CCeMn2Si2 (P4/mmm, tetragonal), element: C | r2SCAN, with a core hole | average C 1s binding energy (core-hole method) 282.33 eV | maximum C 1s BE difference between sites 0.00 eV
GaO3Sc (C2/m, monoclinic) | PBE0 | computed direct gap Eg^dir 6.06 eV | theoretical density 4.59 g/cm³